DFT results

Calculations on radium titanium antimonide (RaTi2Sb2) (space group #139) (double counting: fixed, bands: pbesol, kelvin: 600) with PBEsol+DMFT at 600 K with a fixed double counting yield a magnetic ions' share of the states at the poorer edge of the gap by DMFT, taken as 0 if there is no gap or a wide band sets it of 0.00 %. With r2SCAN meta-GGA, we obtain for bismuth zirconium iridium oxide (Bi3ZrIr4O14) (space group #166) a density of 10.62 g/cm³, a cohesive energy of 5.07 eV/atom and a states at Fermi level of 0.364 per eV per atom.